Simulation summary

At the RPBE level, Mo Σ7 (321)[-111] symmetric tilt GB (bcc) containing In (one solute atom per 0.93 nm²) (remark: only its sign in r2SCAN was checked against measurements) shows a ΔW_sep per solute atom (Rice-Wang), solute at the most stable site of either fracture surface, negative for embrittlement of -1.50 eV.